beta-strontium orthosilicate (space group P21/c), at 300 K by r2SCAN → frequency below which heat is carried (50%) 54 cm-1, frequency below which heat is carried (90%) 243 cm-1
Ba2CoSi2O7 (space group C2/c), at 600 K by r2SCAN+U → median free path (heat carriers) 13 nm, median speed (heat carriers) 2.5 km/s, median lifetime (heat carriers) 4.4 ps
tetragonal Sc4TiN4 (space group I4/m) by r2SCAN → volume 12.3 Å³ per atom
tetragonal Y2MoSiO8 (space group I-4), p-type conduction by r2SCAN with spin–orbit coupling (remark: The holes are so heavy that they may hop rather than move in bands, which the calculation assumes) → highest power factor over relaxation time (300 K) 20 ×10¹⁰ W/(m K² s), highest power factor over relaxation time (600 K) 20 ×10¹⁰ W/(m K² s), highest power factor over relaxation time (900 K) 19 ×10¹⁰ W/(m K² s)